* Ru2Al3 in I4/mmm, tetragonal, antisite mixing between the sublattices, long-range order parameter S = 0.00, with 1 fully ordered and 0 fully disordered: DFT-PBEsol (remark: the lattice partly rebuilt itself on relaxing; a cell changed shape, which a film might not allow) typical distance from Ru to the nearest Ru 2.70 Å, typical distance from Ru to the nearest Al 2.50 Å, typical distance from Al to the nearest Al 2.63 Å